| Crystal | Case | Functional | Remark | Result |
|---|---|---|---|---|
| clean W(110) surface | reaction [C6H5N]H* + HfCp2Me2 → [C6H5N]Hf(C5H5)2Me* + CH4 (HfCp2Me2 = bis(cyclopentadienyl)dimethylhafnium) at a full inhibitor layer of aniline (bound by aniline → C6H6N* + ½ H2; 2.0 per nm²), 1.48 nm² of surface per supercell | optB88-vdW//r²SCAN+rVV10 | not checked against measurements | ΔE‡ relative to the separated reactants -0.07 eV; activation barrier relative to the adsorbed state 0.96 eV; reaction energy from the separated reactants to the adsorbed products -2.14 eV; energy of the separated products relative to the separated reactants -1.84 eV |
| a-Al<sub>2</sub>O<sub>3</sub> with an OH site density of 7.2 sites/nm² | reaction O-H* + Hf(NMe2)4 → O-Hf(NMe2)3* + HNMe2 (Hf(NMe2)4 = tetrakis(dimethylamido)hafnium) at a full inhibitor layer of aniline (bound by aniline + OH* → C6H6N* + H2O; 4.5 per nm²), 1.11 nm² of surface per supercell | r²SCAN+rVV10 | not checked against measurements; from a constrained structure, not a true saddle; one patch of a glass that a learned potential made; the slab has a lower form | ΔE‡ relative to the separated reactants 9.33 eV; activation barrier relative to the adsorbed state 10.04 eV |
| bare Mo(110) | reaction [C6H5N]H* + GaMe3 → [C6H5N]GaMe2* + CH4 (GaMe3 = trimethylgallium) at a full inhibitor layer of aniline (bound by aniline → C6H6N* + ½ H2; 2.6 per nm²), 1.54 nm² cell | r²SCAN+rVV10 | not checked against measurements | ΔE‡ relative to the separated reactants 0.79 eV; activation barrier relative to the adsorbed state 1.50 eV; reaction energy from the separated reactants to the adsorbed products -0.84 eV; energy of the separated products relative to the separated reactants -0.67 eV |
| a-SiO<sub>2</sub> with an OH site density of 4.1 sites/nm² | reaction [C6H4N3]* + Hf(NMe2)4 → NMe2* + [C6H4N3]Hf(NMe2)3 (Hf(NMe2)4 = tetrakis(dimethylamido)hafnium) at a full inhibitor layer of benzotriazole (bound by benzotriazole + OH* → C6H4N3* + H2O; 2.1 per nm²), less one molecule per cell,, 1.45 nm² of surface per supercell | optB88-vdW//r²SCAN+rVV10 | not checked against measurements; an unconfirmed saddle; one patch of a glass that a learned potential made; the reference layer relaxed to a lower form; the slab has a lower form | ΔE‡ relative to the separated reactants -0.82 eV; activation barrier relative to the adsorbed state 0.34 eV |
| amorphous HfO2 with 6.7 OH per nm² | reaction O-H* + HfCp(NMe2)3 → O-Hf(C5H5)(NMe2)2* + HNMe2 (HfCp(NMe2)3 = (cyclopentadienyl)tris(dimethylamido)hafnium) at a full inhibitor layer of iodoethane (bound by EtI → C2H5* + I*; 1.7 per nm²), less one molecule per cell,, 1.19 nm² cell | rev-vdW-DF2//r²SCAN+rVV10 | not checked against measurements; one patch of a glass that a learned potential made | ΔE‡ relative to the separated reactants -0.63 eV; activation barrier relative to the adsorbed state 0.50 eV; transition-state energy difference between the inhibited and uninhibited surfaces (inhibited − uninhibited, each at its best site) 0.77 eV; reaction energy from the separated reactants to the adsorbed products -0.96 eV; energy of the separated products relative to the separated reactants -0.86 eV |
| clean Ru(0001) surface | reaction [CH3O3S]* + HfCl4 → Cl* + [CH3O3S]HfCl3* at a full inhibitor layer of methanesulfonic acid (bound by MeSO3H → CH3SO3* + ½ H2; 5.7 per nm²), less one molecule per cell,, 1.57 nm² of surface per supercell | rev-vdW-DF2//r²SCAN+rVV10 | not checked against measurements; the top may be a constrained point on the way into the layer | ΔE‡ relative to the separated reactants -0.35 eV |
| amorphous Si3N4 with 4.3 NH2 and 4.3 NH per nm² | reaction [C4H7O2]* + Ru(EtCp)2 → EtCp* + [C4H7O2]Ru(EtCp) (Ru(EtCp)2 = bis(ethylcyclopentadienyl)ruthenium) at a full inhibitor layer of butanoic acid (bound by nPrCOOH + NH2* → C4H7O2* + NH3; 4.3 per nm²), less one molecule per cell,, 1.16 nm² cell | rev-vdW-DF2//r²SCAN+rVV10 | not checked against measurements; from a constrained structure, not a true saddle; its edge-sharing tetrahedra may be unusually reactive; one patch of a glass that a learned potential made; the slab has a lower form | ΔE‡ relative to the separated reactants 4.61 eV; activation barrier relative to the adsorbed state 5.30 eV |
| clean Cu(111) surface | reaction Hf(NEtMe)4 → C12H31HfN4* + H* (by C-H scission; Hf(NEtMe)4 = tetrakis(ethylmethylamido)hafnium) at a full inhibitor layer of acetic acid (bound by AcOH → C2H3O2* + ½ H2; 6.7 per nm²), 1.48 nm² of surface per supercell | rev-vdW-DF2//r²SCAN+rVV10 | not checked against measurements; the inhibitors move aside, over an unknown barrier | ΔE‡ relative to the separated reactants 2.18 eV; activation barrier relative to the adsorbed state 2.68 eV; transition-state energy difference between the inhibited and uninhibited surfaces (inhibited − uninhibited, each at its best site) 2.94 eV |
| bare Pt(111) | reaction MoCl5 → MoCl4* + Cl* at a full inhibitor layer of aniline (bound by aniline → aniline*; 1.8 per nm²), less one molecule per cell,, 1.67 nm² cell | rev-vdW-DF2//r²SCAN+rVV10 | not checked against measurements | ΔE‡ relative to the separated reactants -2.88 eV; activation barrier relative to the adsorbed state 0.08 eV; transition-state energy difference between the inhibited and uninhibited surfaces (inhibited − uninhibited, each at its best site) -0.52 eV |
| hydrogenated amorphous silicon carbonitride (SiCN:H) with 21% H (modelled as Si46N32C26H28) | reaction Si-C + NH3 → Si-NH2 + H-C of one molecule with one Si-C bond, at one 1.91 Å bond picked for a low product, with the attacked Si bonded to 2 N and 2 C, and the leaving C to 1 H and 3 Si at angles of 84°, 114° and 122° to the bond | r²SCAN+rVV10 | barely checked against measurements; the glass is a bond-switching model; this glass's gap and easiest reactions may be those of defects; probably about 0.2 eV too low, to judge by coupled cluster on molecules | energy of the transition state with respect to the separated reactants (free molecule and glass) 1.27 eV; activation barrier ΔE‡ referenced to the molecule's most stable precursor state at the bond 0.74 eV |